Calculated properties

Crystal  Case  Theory  Remark  Result
gaseous MoH2Cl4  name: tetrachlorodihydridomolybdenum  r2SCAN-D4//ωB97X-D3(BJ)  not checked against measurements; the neutral has a lower form; this method's vertical and adiabatic electronic energies are in an impossible order, so at least one is poor  adiabatic electron affinity (the anion is rearranged) 3.62 eV
gaseous TiF4(NCMe)  name: (acetonitrile)tetrafluorotitanium  ωB97M-V//ωB97X-D3(BJ)  not checked against measurements; the ion may have a lower form  adiabatic electron affinity (the anion is in loosely held pieces) 1.75 eV
gaseous Cu(allyl)  name: (allyl)copper  r2SCAN-D4//ωB97X-D3(BJ)  not checked against measurements  adiabatic electron affinity 0.79 eV; anion vertical detachment energy 0.84 eV
gaseous Fe(CO)3(NH3)  name: amminetricarbonyliron  ωB97M-V//ωB97X-D3(BJ)  not checked against measurements; unsure, as CCSD(T) disagrees; spin-contaminated  adiabatic electron affinity 0.44 eV
gaseous Zr(OMe)4(NCMe)  name: (acetonitrile)tetramethoxozirconium  r2SCAN-D4//ωB97X-D3(BJ)  not checked against measurements; the ion may have a lower form  adiabatic electron affinity (the anion is rearranged) 0.45 eV
gaseous Mo(MeCp)(CO)  name: carbonyl(methylcyclopentadienyl)molybdenum  PBE0-D3(BJ)//ωB97X-D3(BJ)  a ground state's spin is unsure  adiabatic electron affinity 0.74 eV
gaseous Co(SiCl3)(CO)  name: carbonyl(trichlorosilyl)cobalt  ωB97M-V//ωB97X-D3(BJ)  not checked against measurements; unsure, as CCSD(T) disagrees  adiabatic electron affinity 2.03 eV